First-principles data

amorphous InGaZnO4 cooled from the melt at 270 K/ps, O atom (bonded to 1 In and 3 Zn; 2.87 Å from the defect) at interstitial H (charge -1; as H on metal; nearest metals Zn at 1.6 Å, In at 1.8 Å, Ga at 2.5 Å, Zn at 3.0 Å and In at 3.2 Å) / HSE06 on r2SCAN geometries (remark: such values missed their lab check; a learned potential made the glass; usually not the lowest form at this charge) / ¹⁷O C_Q 1.42 MHz